Computed values

1. Mg2AlO2(BO3) (P2/m): r²SCAN cell volume per atom 8.9 Å3/atom